compound & system & method & remark & result \\
\hline
diffusion of Ru along the coincidence interface between Ir(111) and Ti-terminated TiN(111) & 16:13 supercell match, relative rotation 13.9°, with the strain (0.8% and 0.8%) applied to TiN & RPBE & the same calculation in r2SCAN missed its lab check; an idealized interface; metastable, as the host can rebuild around the defect; not relaxed in its magnetic state & segregation energy from its most stable site in bulk Ir (negative if bound) 0.03 eV \\
In-Ga-Zn oxide (amorphous, 1:3:2 metal atomic ratio) & In atom (with a share of the trapped electrons; neighbours O at 2.06, 2.24 and 2.30 Å; nearest metal In at 2.91 Å; 1.34 Å from the defect) at an O vacancy (charge 0; the missing O was bonded to 2 In and 1 Ga; nearest metals In at 1.3 Å, In at 1.8 Å, Ga at 2.9 Å, Zn at 3.3 Å and Zn at 3.5 Å) & LAK ΔSCF on r2SCAN geometries & not checked against measurements; a learned potential made the glass & core-level In 3d binding-energy shift (relative to its element's mean in the defect-free film) -0.19 eV \\